Formula; Symmetry; System; Theory; Result
Ti2MoZr6N3; C2/m; -3% uniaxial strain along [010]; r2SCAN+rVV10; "electronic density of states near the Fermi level (within about 0.4 eV) 0.660 states/eV per atom; E(ε) − E(0) 6.774 meV per atom; uniaxial stress (tension positive) -4.292 GPa"
monoclinic Pt6VTiSc4; No. 12; -; PBEsol+DMFT; computed bandgap 0.00 eV
orthorhombic Au2CaSrP2; No. 44; -; DFT (LDA); V/N 21.0 A^3/atom
orthorhombic PdPtYLa; No. 38; -; AM05; E_form -0.95 eV/atom
trigonal TlKS; No. 156; -; DFT-HSE06; "computed minimum vertical band gap 2.277 eV; orientationally averaged effective hole mass (harmonic average) 1.131 mₑ; Voigt–Reuss–Hill shear modulus 7.30 GPa; E_Hill 18.76 GPa; elastic tensor component C11 26.21 GPa; elastic tensor component C12 8.99 GPa"
rhombohedral VLi3S3Se; No. 160; -; DFT-PBEsol; computed bandgap 1.77 eV
cubic NbTl3S4; No. 217; -; PET-OMAD-S (machine-learned potential); V/N 27.2 A^3/atom
Bi3Sb3WO12; R3; -; MACE-MPA-0 (machine-learned potential); V/N 16.4 A^3/atom
monoclinic ScGa2AsS3; No. 8; -; DFT-r2SCAN; E_form -1.01 eV/atom
rhombohedral dititanium nitride (Ti2N); No. 166; -; DFT (LDA); "electronic density of states near the Fermi level (within about 0.2 eV) 0.780 states/eV per atom; average Fermi velocity 3.104 10⁵ m/s"
PdCu4Bi; F-43m; -; DFT-PBEsol; "electronic density of states near the Fermi level (within about 0.2 eV) 0.401 states/eV per atom; Voigt–Reuss–Hill shear modulus 30.03 GPa; E_Hill 83.94 GPa; elastic tensor component C11 170.7 GPa; elastic tensor component C12 119.1 GPa; elastic tensor component C44 33.22 GPa"
trigonal PtSn2Se6; No. 162; -; rev-vdW-DF2; "orientationally averaged effective hole mass (harmonic average) 0.167 mₑ; Voigt–Reuss–Hill shear modulus 18.40 GPa; E_Hill 46.46 GPa; elastic tensor component C11 111.9 GPa; elastic tensor component C12 27.53 GPa"
hexagonal VNbTaN3; No. 174; -; DFT-HSE06; electronic density of states near the Fermi level (within about 0.2 eV) 0.144 states/eV per atom
triclinic SnHg2GeAsP3; No. 1; -; vdW-DF-cx; computed bandgap 0.00 eV
monoclinic BiSbTe3; No. 10; -; r2SCAN+D3(BJ); "unit cell dimension a 7.522 Å; cell length b 4.332 Å; unit-cell edge length c 10.71 Å; density 6.987 g/cm3; mean nearest-neighbor separation 3.046 Å; angle between the a and c axes of the conventional cell 103.6 degrees"
AgZnAsO4; I-4; +0.75% biaxial strain in the (001) plane; DFT-HSE06; computed minimum vertical band gap 3.447 eV